Formula & Space group & Case & Theory & Thermoelectric power at 300 K and a carrier density of 1e+18 cm⁻³ [μV K⁻¹] & Thermoelectric power at 300 K and a carrier density of 1e+19 cm⁻³ [μV K⁻¹] & Thermoelectric power at 300 K and a carrier density of 1e+20 cm⁻³ [μV K⁻¹] & Thermoelectric power at 300 K and a carrier density of 1e+21 cm⁻³ [μV K⁻¹] \\
\hline
PON & I2₁2₁2₁, No. 24 & holes & HSE06 with spin–orbit coupling & 588 & 390 & 201 & 65 \\